- aminated (001) surface of monoclinic HfO2 with bridging NH2 and OH densities of 3.8 and 3.8 nm⁻², respectively, reaction O-H* + HfCl4 → O-HfCl3* + HCl, in-plane cell area 1.06 nm², pressure of the gas 10 Pa: transition-state theory on ωB97M-V//r²SCAN+rVV10 (remark: not checked against measurements; the slab has a lower form) Arrhenius activation energy of desorption of the gaseous product (250 °C) 0.45 eV, log10 of the rate constant of desorption of the gaseous product in s⁻¹ (250 °C) 11.3
- amorphous SiO2 film surface with an areal OH density of 4.1/nm², reaction [C8H17O3P]H* + Hf(NMe2)4 → [C8H17O3P]Hf(NMe2)3* + HNMe2 (Hf(NMe2)4 = tetrakis(dimethylamido)hafnium) at a full inhibitor layer of octylphosphonic acid (bound by OctPO3H2 + OH* → PC8H18O3* + H2O; 4.1 per nm²), less one molecule per cell,, in-plane cell area 1.45 nm², pressure of the gas 10 Pa: transition-state theory on r²SCAN+rVV10 (remark: not checked against measurements; one patch of a glass that a learned potential made; the reference layer relaxed to a lower form; the separated products may be too high; the slab has a lower form; with estimated vibrations) Arrhenius activation energy of desorption of the gaseous product (250 °C) 0.57 eV, log10 of the prefactor of desorption of the gaseous product in s⁻¹ (250 °C) 14.4, log10 of the rate constant of desorption of the gaseous product in s⁻¹ (250 °C) 8.9
- a-Si3N4 slab terminated by NH2 (4.3 nm⁻²) and NH (4.3 nm⁻²), reaction C4H7O2* + H2O → nPrCOOH + OH* at a full inhibitor layer of butanoic acid (bound by nPrCOOH + NH2* → C4H7O2* + NH3; 4.3 per nm²), in-plane cell area 1.16 nm², pressure of the gas 10 Pa: transition-state theory on ωB97M-V//r²SCAN+rVV10 (remark: r2SCAN+rVV10 missed its lab check on layers' densities and losses; its edge-sharing tetrahedra may be unusually reactive; one patch of a glass that a learned potential made; the slab has a lower form; with estimated vibrations) Arrhenius activation energy of desorption of the gaseous product (250 °C) 0.53 eV, log10 of the rate constant of desorption of the gaseous product in s⁻¹ (250 °C) 12.4